DFT results

compound & symmetry & system & method & result & experimental value \\
\hline
CdNa$_2$STe & P3m1, No. 156 & - & HSE06 & wavenumber of the lowest-lying optical phonon at the Brillouin zone centre (negative if imaginary) 74.29 1/cm & - \\
barium oxide BaO & P6$_3$mc, No. 186 & - & r2SCAN & wavenumber of the lowest-lying optical phonon at the Brillouin zone centre (negative if imaginary) 42.21 1/cm; orientationally averaged electronic relative permittivity ε$_r$,∞ 3.626; long-wavelength index of refraction (isotropic average) 1.904; birefringence (n$_e$ − n$_o$) 0.029 & BaO (Fm-3m): electronic permittivity = 3.9 (square of refractive index); BaO (cubic, Fm-3m): refractive index = 1.9841 (single crystal, at 589 nm, 298 K) \\
LiGe2H3O5 & P1 & - & r2SCAN & wavenumber of the lowest-lying optical phonon at the Brillouin zone centre (negative if imaginary) 56.86 1/cm; orientationally averaged electronic relative permittivity ε$_r$,∞ 2.808; long-wavelength index of refraction (isotropic average) 1.676 & - \\
intermetallic PdCu$_4$ & I4/m, No. 87 & +2.25% uniaxial deformation along [001], cell otherwise fixed & MEAM (force field) & wavenumber of the lowest-lying optical phonon at the Brillouin zone centre (negative if imaginary) 148.2 1/cm & - \\
Heusler AlCu$_2$Ti & - & under uniaxial strain of -1.5% in the [110] direction & EAM (force field) & wavenumber of the lowest-lying optical phonon at the Brillouin zone centre (negative if imaginary) 144.2 1/cm & - \\
Al2CTe & I-42d & - & MACE-MPA-0 (machine-learned potential) & wavenumber of the lowest-lying optical phonon at the Brillouin zone centre (negative if imaginary) 86.46 1/cm & - \\
ZrCdGa2 & P4/mmm & - & HSE06 & wavenumber of the lowest-lying optical phonon at the Brillouin zone centre (negative if imaginary) 114.6 1/cm & - \\
barium calcium bismuth oxide Ba$_3$Ca$_2$Bi$_2$O$_2$ & P$\bar{4}$m2, No. 115 & lattice parameters set to Sr$_3$Ca$_2$Bi$_2$O$_2$ values & HSE06 & wavenumber of the lowest-lying optical phonon at the Brillouin zone centre (negative if imaginary) -132.1 1/cm & - \\